Simulation summary

When the yttrium vanadium oxide Y3VO6 (space group Ia-3, #206) (double counting: following, bands: r2scan, kelvin: 600) is calculated with r²SCAN+DMFT at 600 K, paramagnetic, the paramagnetic DFT+DMFT gap is 1.8 eV, the max. long-lived local moment m_z (DMFT, PM phase) is 1.96 Bohr magnetons and the largest unscreened (instantaneous) local moment along one axis within DMFT is 2.13 Bohr magnetons. We ran PBEsol+DMFT at 600 K, paramagnetic on MnVO4 (space group Cmcm) (double counting: following, bands: pbesol, kelvin: 600) and found that its paramagnetic DFT+DMFT gap is 1.0 eV, its max. long-lived local moment m_z (DMFT, PM phase) is 3.85 Bohr magnetons and its largest unscreened (instantaneous) local moment along one axis within DMFT is 3.94 Bohr magnetons. We ran r²SCAN+DMFT at 600 K, paramagnetic on orthorhombic perovskite CaVO3 and found that its paramagnetic DFT+DMFT gap is 0.0 eV. When the hafnium vanadium oxide HfV2O6 (space group Pbcn, #60) (double counting: following, bands: pbesol, kelvin: 600) is calculated with PBEsol+DMFT at 600 K, paramagnetic, the paramagnetic DFT+DMFT gap is 0.0 eV, the max. long-lived local moment m_z (DMFT, PM phase) is 0.97 Bohr magnetons and the largest unscreened (instantaneous) local moment along one axis within DMFT is 1.55 Bohr magnetons. We ran r²SCAN+DMFT at 600 K, paramagnetic on the magnesium nickel oxide MgNi4O8 (space group R-3m, #166) (double counting: following, bands: r2scan, kelvin: 600) and found that its paramagnetic DFT+DMFT gap is 1.34 eV, its max. long-lived local moment m_z (DMFT, PM phase) is 1.85 Bohr magnetons and its largest unscreened (instantaneous) local moment along one axis within DMFT is 1.90 Bohr magnetons. We ran PBEsol+DMFT at 600 K, paramagnetic on the barium manganese ruthenium oxide Ba3Mn2RuO9 (space group C2/m, #12) (double counting: following, bands: pbesol, kelvin: 600) and found that its paramagnetic DFT+DMFT gap is 0.0 eV, its max. long-lived local moment m_z (DMFT, PM phase) is 3.04 Bohr magnetons and its largest unscreened (instantaneous) local moment along one axis within DMFT is 3.24 Bohr magnetons. We ran PBEsol+DMFT at 600 K, paramagnetic on the magnesium vanadium oxide MgV8O20 (space group Pm, #6) (remark: probably too wide) and found that its paramagnetic DFT+DMFT gap is 0.4 eV.